Compound & Space group & System & Theory & Peak relaxation-time-normalized power factor at room temperature [×10¹⁰ W/(m K² s)] & Peak relaxation-time-normalized power factor at 600 K [×10¹⁰ W/(m K² s)] & Peak relaxation-time-normalized power factor at 900 K [×10¹⁰ W/(m K² s)] \\
\hline
monoclinic zirconium molybdate & C2/m & electrons & r2SCAN + spin-orbit coupling & 8.3 & 26 & 40 \\